DFT results

- an O vacancy near the interface of orthorhombic HfO2(100) on amorphous SiO2, 1.9 Å into the amorphous SiO2 from interface 1, at a site bonded to 2 Si: HISS (remark: one site in one model; a metastable level in HSE06; the same calculation in HSE06 missed its lab check) trap level E_t(+1/0) referenced to E_V of orthorhombic HfO2 0.97 eV